formula; symmetry; system; theory; result
CoPd2ZrO6; P1; -; r²SCAN+U; "crystallographic density Dx 6.82 g/cm³; decomposition energy (negative if stable) 68 meV atom⁻¹"
HfTi5Cr6Ge6; Amm2; (120) surface; r²SCAN; specific surface energy 1.92 J/m2
Li2MgCdHfO5; C2; -; HSE; calculated electronic band gap 4.94 eV
B6Sb; R-3m; (10-11) surface plane; r²SCAN+rVV10; specific surface energy 1.77 J/m2